First-principles data

r2SCAN+rVV10 predicts that OsCs3Cl7 (P4/mbm, No. 127) has a magnetic moment of 0.00 μB/atom.
r²SCAN predicts that Cd2KCs3F9 (P-3m1, No. 164) has a magnetic moment of 0.07 μB/atom.
r2SCAN+rVV10 predicts that EuPbBr4 (R-3m, No. 166) has a magnetic moment of 1.17 μB/atom.
r²SCAN gives CuSiO3·H2O dioptase a magnetic moment of 0.00 μB/atom.
r2SCAN+rVV10 gives Np3TlCs3Se8 (R-3m, No. 166) a magnetic moment of 0.00 μB/atom.
r2SCAN+rVV10 predicts that TcTlRb2I8 (P2/m, No. 10) has a magnetic moment of 0.00 μB/atom.
r2SCAN+rVV10 predicts that PuCaCl6 (R-3, No. 148) has a magnetic moment of 0.50 μB/atom.
Experiment gives Fe3Al (Fm-3m) a saturation moment per atom of 1.3 μB. r²SCAN gives Fe3Al (I4/mmm) a magnetic moment of 1.86 μB/atom.
r2SCAN+rVV10 predicts that Nb2FeS4 (P-3m1, No. 164) has a magnetic moment of 0.00 μB/atom.
r²SCAN predicts that ScTi5In6 (Immm) has a magnetic moment of 0.00 μB/atom.
r2SCAN+U predicts that SnMn2ZnO6 (R3, No. 146) has a magnetic moment of 0.80 μB/atom.
r²SCAN gives AlCo3Y2 (R-3m, No. 166) a magnetic moment of 0.66 μB/atom.
r²SCAN predicts that Mg2AcEu (P4/mmm, No. 123) has a magnetic moment of 0.00 μB/atom.
r²SCAN gives SnAg3F8 (C222, No. 21) a magnetic moment of 0.08 μB/atom.
r²SCAN gives Rh2CoSe6 (C2/m, No. 12) a magnetic moment of 0.00 μB/atom.
r²SCAN predicts that ordered Ni3In0.2Al0.8 (P4/mmm, No. 123) has a magnetic moment of 0.22 μB/atom.